Compound; Symmetry; Case; Method; Remark; Result
diamond-cubic Ge; -; carbon in an interstitial position (C_i), in the lowest form on its migration path; HSE06 hybrid DFT; the same calculation in r2SCAN missed its lab check; relaxation volume (charge 0) 12.5 Å³
beta-Si3N4; P6_3/m; tantalum in an interstitial position (Ta_i), in its lowest form at each charge; r2SCAN meta-GGA; not checked against measurements; relaxation volume (charge 0) 4.3 Å³
IrAl; Pm-3m; O migration by the interstitial mechanism, at the highest saddle for diffusion in three dimensions, O next to 2 Al and 1 Ir; r2SCAN meta-GGA; "the real crystal is probably full of vacancies, unlike this ideal one; rough, from a coarse k-mesh"; relaxation volume 12.4 Å³
C54-TiSi2; -; boron in an interstitial position (B_i), in the lowest form on its migration path; RPBE; not checked against measurements; relaxation volume 4.8 Å³